Calculated properties

| Compound | Space group | System | Theory | Remark | Result |
|---|---|---|---|---|---|
| Pt2ScZn | #139 | -0.75% uniaxial strain along [100] | r²SCAN | - | DOS within ~0.2 eV of EF 0.274 states/eV per atom; average electron speed at the Fermi level 7.854 10⁵ m/s; ΔE vs. the undeformed cell 0.404 meV per atom; axial stress under uniaxial loading (tensile positive) -1.014 GPa |
| Ga3Ta2Zn | #166 | - | r²SCAN+SOC | - | DOS within ~0.2 eV of EF 0.219 states/eV per atom |
| AlCGd3 | #221 | -1.2% biaxial strain in the (001) plane | PBEsol+U | - | DOS within ~0.2 eV of EF 0.598 states/eV per atom; spin polarisation near the Fermi level -24.04 %; highest spin moment of any atom 6.917 μB; ΔE vs. the undeformed cell 4.037 meV per atom; average of the two in-plane principal stresses (tension taken as positive) -2.219 GPa |
| AuZr3 | #123 | on the lattice of Nb3Au | HSE06 | - | DOS within ~0.2 eV of EF 0.908 states/eV per atom; average electron speed at the Fermi level 4.640 10⁵ m/s |
| TaCoGe | P63mc | - | r²SCAN | doubtful: the average over energy may be far from the value at the Fermi level itself, and can even change the other way | DOS within ~0.2 eV of EF 0.251 states/eV per atom |
| AgAlNiTi | #216 | on the lattice of TiRhNiAl | PBEsol | - | DOS within ~0.2 eV of EF 0.515 states/eV per atom; average electron speed at the Fermi level 3.362 10⁵ m/s; highest spin moment of any atom 0.000 μB; direction-averaged Drude plasma frequency 3.483 eV; ⟨ρλ⟩ (orientational average) 14.83 10⁻¹⁶ Ω m² |
| CdGaZr4 | #97 | +1% uniaxial strain along [110] | HSE06 | - | DOS within ~0.2 eV of EF 0.614 states/eV per atom; ΔE vs. the undeformed cell 0.899 meV per atom; axial stress under uniaxial loading (tensile positive) 1.317 GPa |
| InNiSc2 | #123 | - | LDA | - | DOS within ~0.2 eV of EF 0.639 states/eV per atom; average electron speed at the Fermi level 4.386 10⁵ m/s |
| Cu4Sb2Sr | #166 | - | PBEsol | - | DOS within ~0.2 eV of EF 0.302 states/eV per atom |
| CaLaSi2 | #26 | - | WC | - | DOS within ~0.2 eV of EF 0.712 states/eV per atom |
| Nb2Pd | P4/nmm | - | rev-vdW-DF2 | - | DOS within ~0.2 eV of EF 0.848 states/eV per atom |
| HfW3 | #123 | on the lattice of HfNb3 | PBEsol | - | DOS within ~0.2 eV of EF 0.945 states/eV per atom; average electron speed at the Fermi level 5.047 10⁵ m/s; direction-averaged Drude plasma frequency 6.700 eV; basal-plane Drude plasma energy ħω_p 6.771 eV; ħω_p,c 6.557 eV; ⟨ρλ⟩ (orientational average) 6.990 10⁻¹⁶ Ω m² |